First-principles data

A surface Zn atom (bonded to 4 O; 1.3 Å below the adsorbate-free surface's top heavy atom) beside intact adsorbed HCOOH on hydroxylated wurtzite ZnO(0001) (5.6 bridging OH/nm²) (at a coverage of 0.92/nm²) was studied in r2SCAN ΔSCF on r2SCAN+rVV10 geometries (remark: the slab has an unscreened polarization field; the slab's own field lowers the top's lines by roughly 0.2 eV against the substrate's; at best metastable, as a reacted form is lower; a bond of the surface opens), where its XPS chemical shift of Zn 2p3/2 from the substrate component equals 0.71 eV and its initial-state term of ΔEB(Zn 2p3/2) relative to the substrate line equals 0.49 eV.